First-principles data

Co1 La6 Pd2(011) (P2₁/c, No. 14) by r²SCAN (remark: on (011), with the saddle 0.13 eV below the gas) -> dissociative adsorption barrier of gas-phase H₂ (r2SCAN) 0 eV
Ge8 V11(100) (Pnma, No. 62) by r²SCAN (remark: on (100), with the saddle 0.28 eV below the gas) -> dissociative adsorption barrier of gas-phase H₂ (r2SCAN) 0 eV
N1 Sc1 Ti2(100) (Cmmm, No. 65) by the study of a molecule's splitting in DFT (r2SCAN, on a path from the gas that only a learned potential relaxed) (remark: on (100)) -> dissociative adsorption barrier of gas-phase H₂ (r2SCAN) 0 eV
Fe12 P7 Zr2(10-10) (P-6, No. 174) by r²SCAN (remark: on the Fe2P side of (10−10), with the saddle 0.21 eV below the gas) -> dissociative adsorption barrier of gas-phase H₂ (r2SCAN) 0 eV
Cu2 In1 Se3(110) (Cc, No. 9) by r²SCAN (remark: on the Se side of (110), nearest to Se) -> dissociative adsorption barrier of gas-phase H₂ (r2SCAN) 0.626 eV, r2SCAN transition-state energy for H₂ dissociation 0.63 eV
InMo3Se3 (P63/m), (10-10) surface by r²SCAN (remark: on (10−10), next to In and Mo) -> dissociative adsorption barrier of gas-phase H₂ (r2SCAN) 1.888 eV, final-state energy for H₂ dissociation onto adjacent sites (r2SCAN) 1.89 eV, r2SCAN transition-state energy for H₂ dissociation 1.89 eV
Ge1 Si2 V5(111) (Fmmm, No. 69) by the study of a molecule's splitting in DFT (r2SCAN, on a path from the gas that only a learned potential relaxed) (remark: on (111)) -> dissociative adsorption barrier of gas-phase H₂ (r2SCAN) 0 eV
Cd3 Se1 Te2(010) (Cc, No. 9) by r²SCAN (remark: on (010), next to Cd and Se) -> dissociative adsorption barrier of gas-phase H₂ (r2SCAN) 1.185 eV, final-state energy for H₂ dissociation onto adjacent sites (r2SCAN) 1.02 eV, r2SCAN transition-state energy for H₂ dissociation 1.19 eV
Ba5 O6 Y1(001) (C2/m, No. 12) by r²SCAN (remark: on (001), next to Ba and O) -> dissociative adsorption barrier of gas-phase H₂ (r2SCAN) 0.224 eV, final-state energy for H₂ dissociation onto adjacent sites (r2SCAN) -0.22 eV, r2SCAN transition-state energy for H₂ dissociation 0.22 eV
Ca1 Ga4 Ni1(112) (Cmcm, No. 63) by r²SCAN (remark: on (112), nearest to Ni) -> dissociative adsorption barrier of gas-phase H₂ (r2SCAN) 0.057 eV
Ca2 Mg2 Zn15(0001) (R-3m, No. 166) by r²SCAN (remark: on the CaZn6 side of (0001), next to Ca and Zn) -> dissociative adsorption barrier of gas-phase H₂ (r2SCAN) 0.393 eV, r2SCAN activation energy for dissociation of adsorbed H₂ 0.48 eV, r2SCAN transition-state energy for H₂ dissociation 0.39 eV, final-state energy for H₂ dissociation onto adjacent sites (r2SCAN) -0.59 eV
NiPtGe2 (P21/m), (011) surface by r²SCAN (remark: on (011), next to Ni and Pt) -> dissociative adsorption barrier of gas-phase H₂ (r2SCAN) 0.34 eV, r2SCAN transition-state energy for H₂ dissociation 0.34 eV
In2 Mg1 Nd3(11-20) (P-3m1, No. 164) by the study of a molecule's splitting in DFT (r2SCAN, on a path from the gas that only a learned potential relaxed) (remark: on (11−20)) -> dissociative adsorption barrier of gas-phase H₂ (r2SCAN) 0 eV
Hf2Ta2C3 (C2/m), (31-1) surface by r²SCAN (remark: on (31−1), with the saddle 0.16 eV below the gas) -> dissociative adsorption barrier of gas-phase H₂ (r2SCAN) 0 eV
Al2 S1 Zr4(0001) (R-3m, No. 166) by r²SCAN (remark: on (0001)) -> dissociative adsorption barrier of gas-phase H₂ (r2SCAN) 0 eV
ordered Sc₁.₅Al₀.₅N(10-10) (P6₃/mmc, No. 194) by the study of a molecule's splitting in DFT (r2SCAN, on a path from the gas that only a learned potential relaxed) (remark: on (10−10)) -> dissociative adsorption barrier of gas-phase H₂ (r2SCAN) 0 eV
chalcopyrite CdSiAs2 (I-42d), (110) surface by r²SCAN (remark: on (110), next to As and Cd) -> dissociative adsorption barrier of gas-phase H₂ (r2SCAN) 0.854 eV, final-state energy for H₂ dissociation onto adjacent sites (r2SCAN) 0.69 eV, r2SCAN transition-state energy for H₂ dissociation 0.85 eV
YZr2N3 (P-3m1), (01-12) surface by r²SCAN (remark: on (01−12), next to N and Y) -> dissociative adsorption barrier of gas-phase H₂ (r2SCAN) 0.261 eV, r2SCAN activation energy for dissociation of adsorbed H₂ 0.37 eV, r2SCAN transition-state energy for H₂ dissociation 0.26 eV, final-state energy for H₂ dissociation onto adjacent sites (r2SCAN) -0.16 eV
WC-type VN(10-11) (P-6m2, No. 187) by the study of a molecule's splitting in DFT (r2SCAN, on a path from the gas that only a learned potential relaxed) (remark: on the first side of (10−11)) -> dissociative adsorption barrier of gas-phase H₂ (r2SCAN) 0 eV
CuGe2As3 (Cc), (010) surface by r²SCAN (remark: on (010), next to As and Ge) -> dissociative adsorption barrier of gas-phase H₂ (r2SCAN) 0.545 eV, r2SCAN transition-state energy for H₂ dissociation 0.55 eV, final-state energy for H₂ dissociation onto adjacent sites (r2SCAN) -0.81 eV
Hf3 O1 Zr6(061) (Cmc2₁, No. 36) by r²SCAN (remark: on the Hf3Zr6O side of (061), with the saddle 0.46 eV below the gas) -> dissociative adsorption barrier of gas-phase H₂ (r2SCAN) 0 eV
Hf1 In3 Mg2(001) (P4/mmm, No. 123) by r²SCAN (remark: on the Mg side of (001), next to Mg) -> dissociative adsorption barrier of gas-phase H₂ (r2SCAN) 0.381 eV, r2SCAN activation energy for dissociation of adsorbed H₂ 0.48 eV, r2SCAN transition-state energy for H₂ dissociation 0.38 eV, final-state energy for H₂ dissociation onto adjacent sites (r2SCAN) -0.91 eV
Gd3AlO (P4/mbm), (001) surface by r²SCAN (remark: on the Gd2O side of (001), with the saddle 0.05 eV below the gas) -> dissociative adsorption barrier of gas-phase H₂ (r2SCAN) 0 eV
N3 Sn1 Y4(0001) (P6₃/mmc, No. 194) by r²SCAN (remark: on the Y side of (0001), nearest to Y) -> dissociative adsorption barrier of gas-phase H₂ (r2SCAN) 0.138 eV, r2SCAN transition-state energy for H₂ dissociation 0.14 eV